Simulation summary

C₅₈H₄₂ glass (1.526 g/cm3) by r²SCAN+rVV10 (remark: a learned potential made the glass) => Cahill-Pohl minimum thermal conductivity at room temperature 1.6 W m-1 K-1, Cahill–Pohl κ_min(T → ∞) 2.1 W m-1 K-1, longitudinal sound speed cL 7.25 km s⁻¹, transverse acoustic velocity 3.97 km s⁻¹
Ta₂O₅–Nb₂O₅–HfO₂ glass (50.9 mol% Ta₂O₅, 24.6 mol% Nb₂O₅, 24.6 mol% HfO₂) by r²SCAN+rVV10 (remark: a learned potential made the glass) => average BEC of Hf 5.54 e, average BEC of Nb 6.10 e, average BEC of O -2.50 e, average BEC of Ta 6.16 e